DFT results

Y3Ag2Zn7 [No. 166] | DFT (r2SCAN) | width of hyperbolic range 0.00 eV | mean interband ε2 from 800 to 2500 nm 46
CmAsO3 [P21/m] | DFT (r2SCAN) | energy above hull 7 meV/atom | cohesive energy 5.52 eV/atom | density 9.17 g/cm³ | net moment 0.00 μB per formula unit | formation energy with spin-orbit coupling -2.462 eV/atom